Calculated properties

## cubic Cs2PbMnF6 (Fm-3m)
HSE results
calculated band gap Eg: 4.8 eV